Calculations on the reaction As-As + HF → As-F + H-As of one molecule with one As-As bond in glassy As$_2$Se$_3$ (selected As–As bond, r = 2.57 Å, low TS energy, attacked As bound to 2 Se and 1 As, leaving As bound to 2 Se and 1 As at 93° and 104° to the bond) with r2SCAN+rVV10 (remark: this method missed its lab check on reaction energies; a learned potential made the glass) yield an energy of the product minus that of the free molecule plus the empty glass of 0.19 eV.
With rev-vdW-DF2, we obtain for the reaction TaCp2N* → TaCp2* + N* on N-terminated ε-TaN(10-11) (remark: this method puts whole depositions too far uphill; an adsorbate's ring lies on the surface, and has nearly left its metal) a ΔE$_{rxn}$ (species adsorbed separately) of 0.05 eV.
With rev-vdW-DF2, we obtain for SiI$_3$CH$_3$(a) → CH$_3$(a) + SiI$_3$(a) at the Si-terminated Mo$_5$Si$_3$(110) surface (remark: not checked against measurements) a ΔE$_{rxn}$ (species adsorbed separately) of -1.08 eV.
With optB88-vdW//rev-vdW-DF2, we obtain for the reaction HCN* → CH* + N* on Al/Co-terminated CoAl(110) precovered with 14.3 Al per nm² (0.91 nm² cell) (remark: not checked against measurements; the surface itself rearranges) a ΔE$_{rxn}$ (species adsorbed separately) of -1.79 eV.
With rev-vdW-DF2, we obtain for the elementary step Mo(NH$_2$)Cl$_5$* + H* → Mo(NH$_2$)Cl$_4$* + HCl* on β-Mo$_2$N(001) with mixed Mo/N termination (remark: this method puts whole depositions too far uphill) a ΔE$_{rxn}$ (species adsorbed separately) of -1.08 eV.
With RPBE//r2SCAN+rVV10, we obtain for the reaction ZnEt2 → ZnEt* + Et* (dissociative adsorption) on bare monoclinic WO$_3$(001) (A = 1.08 nm² per surface cell) (remark: not checked against measurements; charge probably enters the slab's conduction band, so it's sensitive to the k-mesh and method) a best-site reaction energy, separated reactants to product (best of the sites found) of 0.07 eV.
With RPBE//rev-vdW-DF2, we obtain for the Al(CH3)2ClF* + RuF4* → Ru(CH3)F4* + Al(CH3)ClF* step on the (110) surface of RuAl with mixed Al/Ru termination (remark: this method puts whole depositions too far uphill; an adsorbate has partly split) a ΔE$_{rxn}$ (species adsorbed separately) of -0.40 eV.
With rev-vdW-DF2, we obtain for the reaction Al(CH3CH(CH2)CH3)2(iPr-amd)* → Al(CH3CH(CH2)CH3)(iPr-amd)* + CH3CH(CH2)CH3* on Al/Cu-terminated η2-CuAl(001) (axes b < c < a) (iPr-amd: N,N'-diisopropylacetamidinate) (remark: this method puts whole depositions too far uphill) a ΔE$_{rxn}$ (species adsorbed separately) of -1.10 eV.
With rev-vdW-DF2, we obtain for the reaction SiBr(CH3)2* → Si(CH3)2* + Br* on W(110) (remark: not checked against measurements) a ΔE$_{rxn}$ (species adsorbed separately) of -3.06 eV.
Calculations on the reaction Al(CH3CH(CH2)CH3)(Me-amd)* → Al(CH3CH(CH2)CH3)* + Me-amd* on Al-terminated NiAl(100) (Me-amd: N,N'-dimethylacetamidinate) with rev-vdW-DF2 (remark: this method puts whole depositions too far uphill) yield a ΔE$_{rxn}$ (species adsorbed separately) of -0.15 eV.
With r2SCAN+rVV10//rev-vdW-DF2, we obtain for the reaction Hf(cyclo[CCHCHCHCH])Cl* → Hf(cyclo[CCHCHCHCH])* + Cl* on Hf/N-terminated HfN(100) (remark: this method puts whole depositions too far uphill) a ΔE$_{rxn}$ (species adsorbed separately) of 0.81 eV.
With RPBE//r2SCAN+rVV10, we obtain for the etch step (*Ge)(*Si)(*SiH)GeH + H(g) → (*Si)(*SiH)GeH2 + *Ge• (H• breaking the Ge-Ge back bond) on Si0.5Ge0.5(100)-(2×1), with one H on each dimer atom (at a site with one Ge that starts bonded to H at 1.54, Si at 2.40, Si at 2.46 and Ge at 2.44 Å, whose 2.44 Å bond breaks, 1.22 nm² cell) (remark: not checked against measurements; one random arrangement of the alloy) an E(product) − E(separated reactants) of -0.88 eV.
Calculations on the reaction Al(CH3)* → Al* + CH3* on Al/Rh-terminated RhAl(110) precovered with 5.9 P per nm² (in-plane cell area 1.01 nm²) with r2SCAN+rVV10//rev-vdW-DF2 (remark: this method puts whole depositions too far uphill; the surface itself rearranges) yield a ΔE$_{rxn}$ (species adsorbed separately) of 0.10 eV.
Calculations on the ligand transfer F* + AlCl(CH3)2 → Cl* + AlF(CH3)2, which hands Cl to a top Ga atom (originally bonded to 3 F and 2 O) on fluorinated β-Ga$_2$O$_3$(010) with 11.6 F/nm² (surface area of 1.37 nm² per cell) with ωB97M-V//r2SCAN+rVV10 (remark: not checked against measurements; the ligand ends on another atom; the surface is metastable, as it has a lower form) yield a ΔE (most strongly bound state found → separated products) of 2.58 eV.
With rev-vdW-DF2, we obtain for the reaction Al(C2H5)(Cp)* → Al(Cp)* + C2H5* on Al-terminated D023-ZrAl3(110) (remark: this method puts whole depositions too far uphill) a ΔE$_{rxn}$ (species adsorbed separately) of -0.11 eV.
Calculations on the reaction cyclo[C(CH3)CH2CH2CH2CH]* → cyclo[C(CH3)CH2CH2CHCH]* + H* on Ir(100) with r2SCAN+rVV10//rev-vdW-DF2 (remark: not checked against measurements) yield a ΔE$_{rxn}$ (species adsorbed separately) of -0.61 eV.
Calculations on the reaction Rh(cod)(Cp)* + O* → Rh(Cp)* + cyclo[CH(O)CH2CH2CHCHCH2CH2CH]* on Rh(211) (cod: 1,5-cyclooctadiene) with optB88-vdW//rev-vdW-DF2 (remark: this method puts whole depositions too far uphill; an adsorbate's ring lies on the surface, and has nearly left its metal) yield a ΔE$_{rxn}$ (species adsorbed separately) of -0.77 eV.
With HSE06-D3(BJ)//r2SCAN+rVV10 with a ωB97M-V cluster correction, we obtain for the reaction In-O-H* + SiH3(NiPr2) → In-O-SiH3* + HNiPr2 (next cycle's ligand exchange; following O-H* + InMe3 → O-InMe2* + CH4 and then O-InMe2* + H2O → O-InMe(OH)* + CH4 and then O-InMe(OH)* + H2O → O-In(OH)2* + CH4; the grafted In is bonded to one O and one OH of the surface) on α-cristobalite SiO$_2$(101) at a hydroxyl coverage of 4.9 nm⁻² (one OH per silanol Si) (in-plane supercell area of 1.63 nm²) (remark: not checked against measurements; other bonds change too; the starting surface has a lower form) a reaction energy with reactants and products at infinite separation of -0.72 eV, a reaction energy ΔE$_r$ before product desorption, referenced to the separated reactants of -2.09 eV and an energy cost of releasing the product molecule from the surface into the gas phase of 1.38 eV.
With HSE06-D3(BJ)//r2SCAN+rVV10 with a ωB97M-V cluster correction, we obtain for the etch step (*Si)2SiF2 + Br(g) → (*Si)SiBrF2 + *Si• (Br• breaking the Si-Si back bond; once the site has reacted with 1 F2) on Si(100)-(2×1), with one F on each dimer atom (1.18 nm² cell) (remark: not checked against measurements; the path was followed in a higher electronic state; without the halogen atom's spin-orbit coupling) an E(product) − E(separated reactants) of -1.31 eV.
With optB88-vdW//rev-vdW-DF2, we obtain for F loss from WO$_2$F$_2$* to give WO$_2$F* and F* on the Si-terminated (112) facet of tetragonal-phase WSi$_2$ already carrying 4.8 O adatoms per nm² (in-plane cell area 1.24 nm²) (remark: this method puts whole depositions too far uphill; the surface itself rearranges) a ΔE$_{rxn}$ (species adsorbed separately) of -0.56 eV.
With rev-vdW-DF2//r2SCAN+rVV10, we obtain for the etch step (*Ge)2GeH2 + H(g) → (*Ge)GeH3 + *Ge• (H• breaking the Ge-Ge back bond; once the site has reacted with 1 H2) on Ge(111):H (1 H per top Ge) (simulation cell of 1.25 nm²) (remark: not checked against measurements; includes the relief of any strain from the step before) an E(product) − E(separated reactants) of -1.48 eV.
Calculations on the loss of one N atom from adsorbed N$_2$O to the Mo(110) surface, leaving NO* and N*, at a (CH$_3$)$_3$CN precoverage of 2.9 per nm² (in-plane cell area 1.75 nm²) with rev-vdW-DF2 (remark: not checked against measurements; an adsorbed state may be short-lived; it may split as it lands) yield a ΔE$_{rxn}$ (species adsorbed separately) of -2.59 eV.
Calculations on the reaction O-H* + Si2Cl6 → O-Si(SiCl3)Cl2* + HCl (first ligand exchange; SiCl3 = trichlorosilyl) on (0001)-oriented beta-Si$_3$N$_4$ with surface concentrations of 6.0 OH/nm2 and 6.0 NH/nm2 (in-plane supercell area of 1.50 nm²) with RPBE//r2SCAN+rVV10 (remark: not checked against measurements) yield a reaction energy with reactants and products at infinite separation of 0.49 eV.
Calculations on the reaction H* + H* → H2(g) (recombinative desorption) at two bonded surface atoms (Ga-H and N-H) on otherwise clean GaN(10$\bar{1}$0) at ε$_∥$ = −1.5% (A = 1.28 nm² per surface cell) with ωB97M-V//r2SCAN+rVV10 (remark: not checked against measurements) yield an E$_{rxn}$ to fully separated products of 2.07 eV, an E$_{rxn}$, adsorbed final state, no desorption of 1.88 eV and an E$_{des}$ (product) of 0.19 eV.